Zn-Hf co-doped wurtzite Al₀.₇₅Sc₀.₂₅N with 2.08% Zn and 2.08% Hf on the cation sites, no applied stress, one SQS realization with cell contents Al₃₄Sc₁₂HfZnN₄₈; DFT (LDA) (remark: not checked against measurements); lattice constant a 3.213 Å; c-axis length 4.957 Å
B3 (zinc blende) Al₀.₆₇Sc₀.₃₃N containing 18.8 at.% substitutional Mg (cation-site basis) and 6.25% compensating V_N (N-site basis), no applied stress, one SQS realization with cell contents Al₂₃Sc₁₆Mg₉N₄₅; DFT-r2SCAN (remark: not checked against measurements); lattice constant a 4.634 Å
Ba-substituted perovskite SrTiO₃ (4 Ba on Sr sites per 8 formula units), single quasirandom supercell relaxed to zero stress, Cc, pseudocubic axes ordered a ≤ b ≤ c; DFT-PBEsol (remark: not checked against measurements); a 3.937 Å; b lattice parameter 3.937 Å; cell length c 3.948 Å; V/Z 61.21 Å^3; mean octahedron–anion–octahedron bond angle 173.8 deg; greatest deviation of any interaxial angle from 90° 0.1 deg
HfNi₂Si₂ (I4/mmm, no. 139); DFT-PBEsol; a 3.7111 Å; unit cell dimension c 9.611 Å